Calculated properties

formula; space group; theory; mean distance from the W site to its 4 nearest neighbours [Å]
scandium tungsten carbide Sc₂WC₂; No. 15; r²SCAN; 2.081